Computed values

Fr₅H₃Br₂ (space group C2/m, No. 12) by r2SCAN+rVV10 shifted to the HSE06 gap → refractive index at 589 nm for light polarized along b 1.75, RI at 589 nm (16° from the c axis) 1.76, principal refractive index at 589 nm (52° from a) 1.77
Rh₂InSi₂ (space group I4/mmm, No. 139) by r²SCAN → plasma frequency 5.17 eV, rms band velocity at the Fermi level 8.00 ×10⁵ m/s, ρ0 × λ 15.7 ×10⁻¹⁶ Ω m², minimum plasma energy ħω_p 3.94 eV, plasma frequency along the direction where it is highest 5.68 eV, ρλ product along the best axis 13.6 ×10⁻¹⁶ Ω m²